Computed values

[r²SCAN] hydrogen at an interstitial site near the junction of orthorhombic-phase Hf₀.₅Zr₀.₅O₂(100) and amorphous SiO₂, within amorphous SiO₂, 1.4 Å off interface 2, attached to 1 O in charge state q = +1, to 1 Hf and 1 Zr in charge state q = -1 (remark: one site in one model; its depth differs with its charge; the same calculation in HSE06 missed its lab check): transition level above valence band of orthorhombic Hf0.5Zr0.5O2 (+1/-1) = 3.82 eV